## TlPaO3 (Pm-3m, #221), (310)-oriented surface
r2SCAN+rVV10 results
surface formation energy: 1.11 J/m^2